Calculated properties

triclinic LiOH [P1] by r²SCAN+rVV10 -> net magnetic moment μ 0.00 μ_B/atom
SrBeSi [P63/mmc] by r2SCAN -> net magnetic moment μ 0.00 μ_B/atom
WReRh [Ama2] by r2SCAN -> net magnetic moment μ 0.00 μ_B/atom
orthorhombic ZnThO₃ [Pnma] by r2SCAN -> net magnetic moment μ 0.00 μ_B/atom
orthorhombic KCuTiS₃ [Cmcm] by PBE -> net magnetic moment μ 0.00 μ_B/atom
rhombohedral CsRbH₂ [R3̄m] by r²SCAN+rVV10 -> net magnetic moment μ 0.00 μ_B/atom
trigonal LiH₆AsO₆ [P31c] by PBEsol -> net magnetic moment μ 0.00 μ_B/atom
orthorhombic MnSnO₄ [Pnc2] by r²SCAN+rVV10 -> net magnetic moment μ 0.00 μ_B/atom
orthorhombic YbNi [Pnma] by r2SCAN (remark: the magnetic order is undecided) -> net magnetic moment μ 0.00 μ_B/atom
trigonal YAuTe₂ [P3m1] by r²SCAN+rVV10 -> net magnetic moment μ 0.00 μ_B/atom
rhombohedral CsCrSe₂ [R3̄m] by r²SCAN+rVV10 -> net magnetic moment μ 0.00 μ_B/atom
tetragonal NiReF₆ [I4/m] by r²SCAN+U -> net magnetic moment μ 0.00 μ_B/atom
monoclinic CeTaO₄ [P2/c] by PBE -> net magnetic moment μ 0.00 μ_B/atom
tetragonal PtPb₂ [I4/mmm] by PBE -> net magnetic moment μ 0.00 μ_B/atom
triclinic EuBe₂(BO₃)₂ [P1̄] by r2SCAN (remark: the magnetic order is undecided) -> net magnetic moment μ 0.64 μ_B/atom
tetragonal AgRuF₈ [P4/nmm] by PBE -> net magnetic moment μ 0.22 μ_B/atom
monoclinic Ca₂Sc₃Ge₂Si₂ [P2₁/c] by PBE -> net magnetic moment μ 0.05 μ_B/atom
monoclinic KTlCuFeS₃ [P2/c] by r2SCAN -> net magnetic moment μ 0.00 μ_B/atom
tetragonal Rb₂O [P4₂/mnm] by r²SCAN+rVV10 -> net magnetic moment μ 0.00 μ_B/atom
hexagonal Li₂Nb₃Tc₃Te₆ [P6̄] by r²SCAN+rVV10 -> net magnetic moment μ 0.00 μ_B/atom
rhombohedral CsVF₆ [R3̄] by r2SCAN -> net magnetic moment μ 0.00 μ_B/atom
orthorhombic Li₂SO₄ [Cmcm] by r2SCAN -> net magnetic moment μ 0.00 μ_B/atom
primitive mixed CuAu Cu₂ZnGeSe₄ by HSEsol -> net magnetic moment μ 0.00 μ_B/atom
orthorhombic CsKPtP₂ [Cmcm] by r²SCANh -> net magnetic moment μ 0.00 μ_B/atom